Calculated properties

- NiAu, (001) film, about 14 Å thick, with Ag for the outermost Au: optB86b-vdW net spin moment 0.2 Bohr magnetons per atom